MACE-MPA-0 (machine-learned potential) gives CaO2 (calcium peroxide) [C2/c] a volume of 12.9 Å³ per atom.
PET-OMat-S (machine-learned potential) predicts that Fe12GaGe3 [Imm2] has a volume of 12.0 Å³ per atom.
PBEsol predicts that Fr3HBrF [C2/m] has a volume of 37.1 Å³ per atom.
MEAM (force field) gives MnFe2CoNi2 [P4mm] a volume of 11.5 Å³ per atom.